Computed values

GeSi2N4 (Pm), neutral Ge vacancy (site 2 of 2), 28-atom cell | RPBE | total magnetization of the cell 4 Bohr magnetons | highest spin moment of any atom 0.999 Bohr magnetons
Mg₂Br₃I (No. 156), Au at the Mg position (next to 6 Br), 1/8 substitution | PBE+D3 (remark: doubtful: the moment doesn't fit the electron count, so bands are partly filled on this k-mesh) | total magnetization of the cell 0.783 Bohr magnetons | highest spin moment of any atom 0.294 Bohr magnetons
GaInSeTe (No. 156), N at the Se position (next to 3 In), 1/8 substitution | LDA (remark: doubtful) | total magnetization of the cell 0.319 Bohr magnetons | highest spin moment of any atom 0.084 Bohr magnetons
LiNaC₂ (No. 5), Ba at the Na position (14-fold site), 1/6 substitution | PBE | total magnetization of the cell 0.998 Bohr magnetons | highest spin moment of any atom 0.053 Bohr magnetons